1. Ti15Te11Br [Cm]: r2SCAN meta-GGA lattice constant a 14.37 Å, lattice constant b 11.21 Å, lattice constant c 10.13 Å
2. cinnabar-type CdTe [#152], Au substituting for Cd, 1 in 12: optB88-vdW (remark: doubtful: it includes the strain energy of another functional's geometry) substitution energy 1.3 eV
3. Hf₂Ir₂CoNiAlGa [#24]: r2SCAN meta-GGA net moment 0.2 μB/atom
4. VMoP₂ [#164]: PET-MAD-S 1.6 (machine-learned potential) shear modulus (Hill average) 156.8 GPa, Young's modulus (Hill average) 373.1 GPa, elastic constant C11 331.9 GPa, elastic constant C12 87.44 GPa, elastic constant C13 147.1 GPa, elastic constant C33 405.6 GPa
5. Pt₂PdGe [#69], Ag substituting for Pt (13-fold site), 1 in 16: r2SCAN meta-GGA lattice constant a 7.698 Å, lattice constant b 7.772 Å, lattice constant c 8.109 Å, mean distance from the doped site to its 13 nearest neighbours 2.849 Å, change in volume per atom 0.415 %
6. Ag₃AsS₄ [#31], Te substituting for S (site 1 of 3), 1 in 16: GAM (remark: doubtful: it includes the strain energy of another functional's geometry) substitution energy 0.6 eV
7. α-Li₂O, Si substituting for O, 1 in 16: DFT (PBEsol) net spin moment of the cell 2 μB, largest spin moment on one atom 0.490 μB
8. RhPd₄Ni₄, film, in (100) orientation,, about 8 Å thick (on the ordered crystal's own axes), with Au for the outermost Ni: HSE06 hybrid DFT calculated band gap 0.0 eV
9. Ra₂ScPtO₆ [#225], S substituting for O, 1 in 24: r²SCAN+rVV10 density of states within about 0.4 eV of the Fermi level 0.548 states/eV per atom
10. ordered Ga₀.₇₅Al₀.₁₂₅In₀.₁₂₅Se₀.₅S₀.₅ [#8]: r²SCAN+D3(BJ) (remark: doubtful: it includes the strain energy of another functional's geometry) energy of mixing from Ga3AlSe2S2 and Ga3InSe2S2 in the P3m1 structure -6.795 meV/atom
11. ZrAuGaSn [#47], Al substituting for Ga, 1 in 8: HISS density of states within about 0.4 eV of the Fermi level 0.337 states/eV per atom
12. Zr3S2Te3Se [P1]: r²SCAN+D3(BJ) energy of mixing from Zr3S2Se4 and Zr3S2Te4 in the R3 structure 4.349 meV/atom
13. Ag₂GeS₂Te (100) [#44], 4.1 Å film: r2SCAN meta-GGA electron affinity 3.8 eV
14. Ga₂AlNAs₂ (010) [#8], 5.6 Å film: r2SCAN meta-GGA surface energy 0.8 J/m2
15. LaAu3Ge [P1], Al substituting for Ge, 1 in 7: DFT (PBEsol) substitution energy -0.5 eV
16. NbTe₂ [#194]: HSE06+D3(BJ) density of states within about 0.4 eV of the Fermi level 0.556 states/eV per atom
17. ordered In₀.₅Al₀.₅N [#31]: r2SCAN meta-GGA lattice constant a 3.290 Å, lattice constant b 11.57 Å, lattice constant c 5.369 Å
18. Sr₂NbN₃ (001) [#15], 6.2 Å film: DFT (PBEsol) calculated band gap 1.6 eV
19. ordered In₀.₅Al₂.₅N₂P [#8], neutral Al monovacancy (site 1 of 5), 36-atom cell, from the pure elements: SevenNet-l3i5 (machine-learned potential) defect formation energy 0.9 eV
20. Mn₂Fe₃Co₂ (110) [#12], 3.8 Å film: HSE06 hybrid DFT work function 3.8 eV
21. Cr2In4Se7S [Cm]: r2SCAN meta-GGA calculated band gap 0.0 eV
22. Pa [#139], Zr at a substitutional site, 1 in 32: GAM density of states within about 0.4 eV of the Fermi level 2.743 states/eV per atom
23. La3Ag3Zn8 [C2/m], Ba substituting for La (site 1 of 2), 1 in 6: DFT (PBEsol) density of states within about 0.4 eV of the Fermi level 0.528 states/eV per atom
24. La₅Zn₄Al [#123]: PET-OMat-S (machine-learned potential) energy of formation -0.3 eV/atom